First-principles data

According to TASK on r²SCAN geometries, the twin lamella with a thickness of 3d (d = interplanar spacing) on (111) in CdS [F$\bar{4}$3m, no. 216] (both faces together, repeated every 51 Å) (remark: not checked against measurements) has a computed band gap of the unfaulted crystal of 2.653 eV.
At the r²SCAN-D4//ωB97X-D3(BJ) level, the gas-phase dissociation Ru(CO)(PF3) → Ru(CO) + PF3 (remark: not checked against measurements; a ground state's spin is unsure) shows a 0 K bond dissociation energy of 1.84 eV.
According to ωB97M-V/SMD//B3LYP-D4 with no outer waters, [Si(C$_2$H$_3$NO$_2$)(OH)$_3$]− in water (trigonal bipyramidal, singlet, ligand bound by 1 O on N and 1 carbonyl O; ligand, in any protonation state: acetohydroxamate) has a Wiberg bond order from Si to the ligand's O on N of 0.64, a Wiberg bond order from Si to the ligand's carbonyl O of 0.47, a min. Si–O(hydroxo) Wiberg bond order (WBO) of 0.60 and a highest Wiberg bond index (WBI) between Si and a hydroxide ligand of 0.68.
At the harmonic transition-state theory on rev-vdW-DF2 level, the reaction Al(CH3)3* + IrF6* → Al(CH3)3F* + IrF5* on Al/Ir-terminated IrAl(110) (remark: this method missed its lab check on barriers; a bond is so stretched that an adsorbate may be little more than its pieces; the surface itself rearranges; the barrier may be far too high, as the path may not begin at the reactant's lowest pose; only an estimate, as no saddle converged) shows a log10 of the forward rate constant in s⁻¹ at 200 °C, per site at unit coverages of 4.1, a log10 of the forward rate constant in s⁻¹ at 300 °C, per site at unit coverages of 5.4 and a log10 of the forward rate constant in s⁻¹ at 400 °C, per site at unit coverages of 6.3.
At the r²SCAN+rVV10 level, one H2 molecule on free-standing monolayer h-BN with a four-atom hole (one N and its three neighbours) whose 6 rim atoms each carry one H (at the transition state for passing through) shows a computed band gap at Γ for a periodic sheet of 74 atoms of 5.15 eV.
At the PBE0-D3(BJ) level, gaseous [Nb(NH2)5]2 shows a shortest Nb-N bond length (center to ligand) of 1.988 Å, a max. Nb-N bond length (central atom to ligand) of 2.239 Å, a partial charge on the central Nb from IAO population analysis of 1.62 e, an atoms-in-molecules (AIM) charge of the central Nb atom of 2.67 e and a distance between the two central atoms of 3.508 Å.
According to scalar-relativistic CCSD(T), an isolated pair of neutral Mg and Pt atoms (lowest electronic state found, head-on collision, by centre-of-mass energy) (remark: not checked against measurements; lacks spin-orbit coupling, which matters here) has a minimum interatomic separation R$_{min}$ in a collision at 1 eV of 1.783 Å, a minimum interatomic separation R$_{min}$ in a collision at 3 eV of 1.690 Å, a minimum interatomic separation R$_{min}$ in a collision at 10 eV of 1.510 Å, a minimum interatomic separation R$_{min}$ in a collision at 30 eV of 1.289 Å and a minimum interatomic separation R$_{min}$ in a collision at 100 eV of 1.024 Å.
According to harmonic transition-state theory on RPBE//rev-vdW-DF2, surface decomposition of SiHCl$_2$* to SiCl$_2$* + H* on the Si termination of TaSi$_2$(10$\bar{1}$2) has a lg(k$_{fwd}$/s⁻¹) at 200 °C of 11.3, a lg(k$_{fwd}$/s⁻¹) at 300 °C of 11.7, a lg(k$_{fwd}$/s⁻¹) at 400 °C of 11.9 and a log₁₀(k_−1/s⁻¹), reverse step, per site with θ = 1 for each reacting adsorbate, T = 300 °C of 9.9.
According to DFT-HSE06, a Tc substitutional in Si (charge 0, spin 1/2, about D2d symmetry, nucleus: Si with 3 Si at 2.36 Å and 1 Tc at 2.37 Å, 2.37 Å from the atom with the most spin, mean of 4 alike) (remark: the isotropic part lacks core polarization) has an isotropic ²⁹Si hyperfine parameter A$_{iso}$ of 40.6 MHz and a silicon-29 dipolar hyperfine coupling constant (A∥ − A$_{iso}$)/2 of 2.26 MHz.
According to scalar-relativistic CCSD(T), an isolated Li⁰–Nb⁰ atom pair (lowest electronic state found, head-on collision, by centre-of-mass energy) (remark: not checked against measurements) has a minimum interatomic separation R$_{min}$ in a collision at 1000 eV of 0.3138 Å and a minimum interatomic separation R$_{min}$ in a collision at 3000 eV of 0.1803 Å.
According to DFT-r2SCAN, a Zn atom (bonded to 4 O at 1.90 to 2.06 Å) (the higher in coupling of 2 such) in amorphous ternary oxide containing gallium and zinc in a mole ratio of 1 to 5 (defect-free, quenched sample 1) (remark: such values missed their lab check; a learned potential made the glass) has a ⁶⁷Zn quadrupole coupling C_Q (eQV_zz/h) of 27.5 MHz and an asymmetry parameter η of the electric field gradient tensor of 0.42.
At the DFT-r2SCAN level, a Ga atom (bonded to 5 O; 3.85 Å from the defect) at an O vacancy holding one H (charge -1; as H on metal; the missing O was bonded to 1 In and 3 Ga; nearest metals Ga at 1.5 Å, Ga at 2.1 Å, Ga at 2.1 Å, In at 2.3 Å and In at 3.5 Å) in amorphous ternary oxide containing indium and gallium in a mole ratio of 1 to 5 (remark: not checked against measurements; a learned potential made the glass; metals trap two of the electrons, and in HSE06 such forms are almost never as stable as charge +1; without the cell's charged background, about 0.2 eV higher per unit of positive charge; with the core hole its sign may differ) shows a Ga 1s binding energy shift in the initial-state approximation, relative to the Ga mean in the pristine film of 0.03 eV and a Ga 1s binding energy shift without final-state effects, relative to the same atom in the absence of the defect of -0.18 eV.
According to RPBE + a wind-force scattering model, the migration of a lattice Si atom into a neighboring V_Si site in Mo$_5$Si$_3$ [I4/mcm, no. 140] (3.33 Å jump with fractional vector 0.17, -0.17, -0.5, from the 8h Si site to an equivalent one) (remark: the same calculation in r2SCAN missed its lab check; the calculated sign isn't robust; its sign is often wrong in transition metals) has an electromigration wind-force coefficient K, Z*$_{wind}$ × ρ, with j parallel to the jump vector (negative = force in the direction of electron flow) of -27 μΩ·cm.
According to r²SCAN+rVV10//rev-vdW-DF2, SiH$_2$I$_2$* → SiH$_2$I* + I* on Cu(111) (remark: the same calculation in rev-vdW-DF2 missed its lab check; it probably has a faster way to split) has a transition-state level on the energy profile, with the gas-phase reactant as zero of -2.60 eV.
According to r²SCAN+rVV10, a surface Ir atom (bonded to 9 Ir, and to Cl of the adsorbate; 0.1 Å above the adsorbate-free surface's top heavy atom; one of 2 alike) beside intact adsorbed ZrCl4 on bare Ir(111) (coverage 0.98 per nm²) has a smallest bonded Ir–Ir distance of 2.70 Å, a longest Ir–Ir bond length of 2.78 Å and a substrate–adsorbate bond distance d(Ir–Cl) of 2.45 Å.
According to DFT-PBEsol, interstitial Ag in 3C-SiC [F$\bar{4}$3m, no. 216] (in the lowest form on its migration path) (remark: a rival form or path lies close; not checked against measurements) has a relaxation volume in charge state +1 with the Fermi level at the valence band maximum of 19.6 Å³ and a defect relaxation volume in charge state +1 at E$_F$ = E$_{CBM}$ of 18.9 Å³.